Simulation summary

DD-PBE0 on HSE06 geometries run on baddeleyite-type HfO2, vanadium at the Hf position, charge +2, spin 1/2, about C1 symmetry, nucleus: Hf with 7 O at 2.01 to 2.29 Å, 2.14 Å from the atom with the most spin (remark: a lower, rearranged state exists) finished: net spin on the atom (in its Voronoi cell) = -0.011 electrons